Simulation summary

Calculations on Cu2CoCrO4 (C2/m) (-1.2% biaxial strain in the (001) plane) with HISS yield a computed energy gap of 3.4 eV. With DFT (PBEsol), we obtain for intermetallic Hf3NbRh2 (P4/mmm) (remark: doubtful) an electron-phonon resistivity at 300 K of 28 μΩ·cm. Calculations on Mg6Ti2NbPb3 (C2/m) with r2SCAN meta-GGA yield a N(E) within ~0.4 eV of E_F of 0.609 states/eV per atom. Calculations on intermetallic TaRh2 (Cmcm) ((010) biaxial strain, ε = -3.6%) with r2SCAN meta-GGA yield a computed energy gap of 0.0 eV. With WC, we obtain for SrPdIrGe2 (strontium palladium iridium germanide) (I-4m2) a mean atomic volume of 19 Å^3/atom. Calculations on rhombohedral KNbO3 (R3m) (+2.4% biaxial strain in the (11-20) plane, other dimensions held) with PET-OMat-S+D3(BJ) (machine-learned potential) yield an E_strained − E_unstrained of 11.26 meV per atom and an average in-plane stress (tensile positive) of 5.166 GPa. With r2SCAN meta-GGA, we obtain for VRuIr2O8 (vanadium ruthenium iridium oxide) (Immm) a lattice constant a of 6.185 Å, a b-axis length of 6.346 Å, a cell length c of 6.365 Å, a calculated density of 8.834 g/cm³ and an average nearest-neighbour interatomic distance of 1.939 Å. With OFR2, we obtain for RbCdSbBr6 (P312) a mean atomic volume of 36 Å^3/atom. With PBEsol+D3, we obtain for BaGa2O4 (Ama2) a formation energy per atom of -2.4 eV per atom. With DFT-LDA, we obtain for MgY3O (magnesium yttrium oxide) (Pm-3m) a lowest optical phonon frequency at Γ (imaginary shown as negative) of 130.6 cm-1. Calculations on HgGaS2 (mercury gallium sulfide) (I4/mcm) with DFT (PBEsol) yield a formation energy per atom of -0.4 eV per atom. With HSE06 hybrid DFT, we obtain for InGa3P4 (R3m) a computed E_g (direct) of 1.908 eV. With M06-SX, we obtain for MgTlF3 (magnesium thallium fluoride) (Pm-3m) (at 2 GPa) a computed energy gap of 5.4 eV. Calculations on CdHgZn5O7 (cadmium mercury zinc oxide) (R3m) with r2SCAN+D4 yield a mean atomic volume of 13 Å^3/atom. Calculations on GaAl2N2P (Cm) with PET-OMat-S (machine-learned potential) yield a bulk elastic modulus of 134 GPa. Calculations on YIn3Sc4Te4 (I4mm) with r2SCAN meta-GGA yield a calculated density of 5.557 g/cm³, an average nearest-neighbour interatomic distance of 3.055 Å, a lattice constant a of 6.376 Å, a cell length c of 16.52 Å, an average distance d_avg from Y to the 5 nearest atoms of 3.361 Å and an average distance d_avg from In to the 5 nearest atoms of 3.342 Å.